Task: estimate the r²SCAN result for orthorhombic VRh (Cmmm).
Answer: formation enthalpy -0.42 eV/atom

Task: estimate the r2SCAN+rVV10 result for orthorhombic Nb4PTe4 (Pbam).
Answer: formation enthalpy -0.72 eV/atom